Compound; Space group; Case; Method; Remark; ΔH_f [eV atom⁻¹]; experiment
AgPd₇Al₈; #8; -; PET-OMat-S (machine-learned potential); -; -0.7; -
NbSnO4; Cmmm; -; r2SCAN; -; -2.3; -
VSnPtSe₆; #8; in the ferromagnetic phase; r2SCAN+D3(BJ); doubtful: it includes the strain energy of another functional's geometry; -0.5; -
TiVSi; #129; -; MACE-MPA-0 (machine-learned potential); -; -0.7; -
In₃Ga₃NSb₅; #25; -; TPSS; doubtful: it includes the strain energy of another functional's geometry; 0.2; -
MgCuSb; #194; -; PET-MAD-S 1.6 (machine-learned potential); -; -0.1; -
SrCd₅; #216; -; PBEsol; -; -0.2; -
Zr5Ru4Co; P4/mmm; -; PBEsol; -; -0.6; -
Hf₆TlGaN; #216; -; PET-OMat-S (machine-learned potential); -; -0.5; -
SrScAg2Ga2; P-3m1; -; HSE06; -; -0.4; -
Zn₅HgSe₆; #1; -; PBEsol; -; -0.4; -
TiMn₂Ga₅; #139; -; PET-OMat-S (machine-learned potential); -; -0.2; -
Sr2TiSnO6; Fm-3m; -; MACE-MPA-0 (machine-learned potential); -; -2.8; -
NbIrCu₄; #216; -; PET-OMat-S (machine-learned potential); -; -0.1; -
ordered BaMg₀.₅Hg₀.₅As₂; #119; -; HSE06; doubtful: it includes the strain energy of another functional's geometry; -0.8; -
TiGe₂; #139; -; HSE06; doubtful: it includes the strain energy of another functional's geometry; -0.2; -
CsLiSe; Cmcm; -; PET-MAD-S 1.6+D3(BJ) (machine-learned potential); -; -1.2; -
CoCu₃; #139; -; HSE06; doubtful: it includes the strain energy of another functional's geometry; 0.0; -
CaLaNi2Pb2; P-3m1; -; PBEsol; -; -0.3; -
SrMgYTaO₆; #216; -; SevenNet-l3i5 (machine-learned potential); -; -2.9; -
LaRuZn₄; #216; -; rev-vdW-DF2; doubtful: it includes the strain energy of another functional's geometry; -0.2; -
HfV2Te4; Cm; -; PBEsol; -; -0.5; -
ZrO₂; #60; -; LDA; doubtful: it includes the strain energy of another functional's geometry; -3.8; ZrO2 (monoclinic, P21/c): formation enthalpy -1100 kJ/mol (298 K)
MgGeS₂; #123; -; GAM; -; -0.5; -